formula  symmetry  system  functional  remark  result
ordered CdSnS0.5Te1.5  Pmmm, orthorhombic  -  PET-OMAD-S (machine-learned potential)  -  softest optical mode frequency at q = 0 (negative if unstable) -59.72 cm^-1
Fe6IrAl  R-3m  -  HSE12  -  mean atomic volume 13.1 Å³ per atom
Co2AgCu  Cm, monoclinic  -  GGA-PBEsol  -  electronic density of states near the Fermi level (within about 0.4 eV) 0.829 states/eV per atom; spin polarisation in the vicinity of the Fermi level -54.07 %; largest local spin magnetic moment μ_spin 1.613 Bohr magnetons; energy relative to the ordered P4mm structure 6.402 meV per atom
C14H24CoN2O15As4  C2/c, monoclinic  with the lattice vectors of C14H24CoN2O15P4  SCAN0  doubtful: the run may have ended in a false, metastable or unconverged electronic or spin state  net magnetization 0.02 μB/atom